Computed values

triclinic Mg4Zr13O30(120) (space group P-1) was studied in DFT (r2SCAN), where its surface energy equals 1.1 J/m².
rhombohedral Sc2AsTe(10-17) (space group R-3m) was studied in DFT (r2SCAN), where its surface energy equals 0.8 J/m².
Within DFT (r2SCAN), the (11-23) surface of LiCuSb (space group P63mc) is found to have a surface energy of 0.6 J/m².
Within DFT (r2SCAN), tetragonal TiFeRuSi(100) (space group P4/nmm) (no spin) is found to have a surface energy of 2.8 J/m².
tetragonal MgHgCd2S4(001) (space group I-42m) was studied in r²SCAN+rVV10, where its surface energy equals 0.8 J/m².
orthorhombic Sr6CoAl2Ta3O18(130) (space group Immm) (no spin) was studied in r²SCAN+rVV10, where its surface energy equals 1.6 J/m².
monoclinic Ag2HgSiSe3S(11-1) (space group Cm) was studied in r²SCAN+rVV10 (remark: perhaps lowered by a distortion), where its surface energy equals 0.4 J/m².
hexagonal TaAu2(11-22) (space group P6/mmm) was studied in r²SCAN+rVV10, where its surface energy equals 2.1 J/m².
trigonal SnBi2Sb2(01-11) (space group P-3m1) was studied in DFT (r2SCAN), where its surface energy equals 0.3 J/m².
orthorhombic Ta3Ge(021) (space group Cmcm) was studied in DFT (r2SCAN), where its surface energy equals 2.6 J/m².
The (110) surface of RhPdBe2 (space group Fm-3m) was studied in DFT (PBEsol), where its surface energy equals 2.5 J/m².
Within DFT (r2SCAN), the (110) surface of ErBiO4 (space group P2/c) is found to have a surface energy of 1.1 J/m².
Within r²SCAN+rVV10, cubic ZnBe3Se4(100) (space group P-43m) is found to have a surface energy of 0.9 J/m².
Within r²SCAN+rVV10, cubic PbSn3Te4(310) (space group Pm-3m) is found to have a surface energy of 0.4 J/m².
cubic Sc2O(211) (space group Pn-3m) was studied in r²SCAN+rVV10, where its surface energy equals 1.2 J/m².
Within DFT (r2SCAN), orthorhombic Hf2Zr2Os2PdPtSb4(102) (space group Pmm2) (remark: may be polar) is found to have a surface energy of 1.7 J/m².